| crystal | symmetry | method | electronic density of states near the Fermi level (within about 0.2 eV) [states/eV per atom] |
|---|---|---|---|
| ZnGa6La | P4/mmm, tetragonal | optB88-vdW | 0.390 |